Simulation summary

We ran HSE06 on CrTi2MoN4 (P3m1) (remark: doubtful: it includes the strain energy of another functional's geometry) and found that its formation energy is -0.8 eV/atom.

We ran PET-OMAD-S (machine-learned potential) on Cu8Au (Immm) and found that its formation energy is 0.0 eV/atom.

When Ca2TiSiSe2O12 (C2) is calculated with HSE06, the formation energy is -2.1 eV/atom.

When MoSn4S10 (C2/m) is calculated with SevenNet-0 (machine-learned potential) (remark: doubtful: it includes the strain energy of another functional's geometry), the formation energy is -0.4 eV/atom.

When Lu5ScHf2N8 (Immm) is calculated with PET-OMat-S (machine-learned potential), the formation energy is -1.9 eV/atom.

When Cd4PdPtCu6 (R-3m) is calculated with vdW-DF2 (remark: doubtful: it includes the strain energy of another functional's geometry), the formation energy is 0.0 eV/atom.

When La2W3O12 (C2/c) is measured, the formation enthalpy is -4540 kJ/mol, or -2.768 eV/atom. We ran r2SCAN+rVV10 on La2W3O12 (C2/c) and found that its formation energy is -2.9 eV/atom.

We ran r2SCAN+D3(BJ) on a freestanding sheet of Hf3Zr2S2Se8 (Cm) (1L) and found that its formation energy is -1.5 eV/atom.

When ordered ZrI2.5Br0.5 (Amm2) is calculated with r2SCAN+D3(BJ), the formation energy is -1.5 eV/atom.

We ran MACE-MPA-0 (machine-learned potential) on Sn2SiGeO8 (C2) and found that its formation energy is -1.9 eV/atom.

When Sc3Zr3MnSb2 (P-62m) is calculated with MACE-MPA-0 (machine-learned potential), the formation energy is -0.6 eV/atom.

When Na2LaYS4 (P2/m) is calculated with r2SCAN, the formation energy is -2.1 eV/atom.

When InGa2As3 (C2221) is calculated with BEEF-vdW (remark: doubtful: it includes the strain energy of another functional's geometry), the formation energy is -0.3 eV/atom.

When HfZrAl3 (C2) is calculated with vdW-DF2 (remark: doubtful: it includes the strain energy of another functional's geometry), the formation energy is -0.4 eV/atom.

We ran r2SCAN on ordered W0.2Mo0.8Rh (P4/mmm) and found that its formation energy is -0.2 eV/atom.

We ran HSE06 on In7GaS8 (Pm) (remark: doubtful: it includes the strain energy of another functional's geometry) and found that its formation energy is -0.6 eV/atom.

We ran N12 on La4FeNiO8 (C2/m) (remark: doubtful: it includes the strain energy of another functional's geometry) and found that its formation energy is -2.6 eV/atom.

We ran r2SCAN on SrCaAg2As2 (P-3m1) and found that its formation energy is -0.9 eV/atom.

When KAgF6 (R-3m) is calculated with SevenNet-l3i5+D3(BJ) (machine-learned potential), the formation energy is -1.4 eV/atom.

When Y6NiBr10 (P-1) is calculated with HSE06, the formation energy is -1.8 eV/atom.

When Ti5MoC6 (C2/m) is calculated with PBEsol, the formation energy is -0.8 eV/atom.

When Y4Zn3Ga (R-3m) is calculated with PET-OMat-S (machine-learned potential), the formation energy is -0.4 eV/atom.

We ran r2SCAN on SrGaBi (Pnma) and found that its formation energy is -0.7 eV/atom.

We ran PET-MAD-S 1.6 (machine-learned potential) on SrPdAuAs2 (P4/nmm) and found that its formation energy is -0.7 eV/atom.

When Ca3Hg2As3P (Cm) is calculated with r2SCAN, the formation energy is -0.8 eV/atom.

We ran r2SCAN on Cd8La2LiZn (Pmm2) and found that its formation energy is -0.3 eV/atom.

We ran AM05 on Sc2Zr6SO (Fm-3m) and found that its formation energy is -0.9 eV/atom.

We ran SevenNet-l3i5+D3(BJ) (machine-learned potential) on BaRuO4 (P21/c) and found that its formation energy is -1.6 eV/atom.

We ran vdW-DF3-opt2 on Zr2Zn3 (Cmcm) (remark: doubtful: it includes the strain energy of another functional's geometry) and found that its formation energy is -0.3 eV/atom.

We ran SevenNet-0 (machine-learned potential) on Zn2HgBiI3 (Pm) and found that its formation energy is -0.4 eV/atom.

When Hf2PdNi3Al2 (P3m1) is calculated with PET-OMat-S (machine-learned potential), the formation energy is -0.7 eV/atom.

When V4O2HF7 (P1) is calculated with r2SCAN, the formation energy is -2.8 eV/atom.